Ag on Si's site in diamond cubic Si [Fd-3m] (in its lowest form at each charge) was studied in DFT-r2SCAN (remark: the spin is unsure), where its minimum principal component of the elastic dipole tensor, charge state +1, Fermi level at the valence band maximum (positive for expansion) equals -2.6 eV, its intermediate principal value of the elastic dipole tensor (positive = expansive) for charge state +1, Fermi level at the VBM equals 5.8 eV and its elastic dipole tensor, max. principal value (q = +1, EF at VBM, > 0 for expansion) equals 5.8 eV.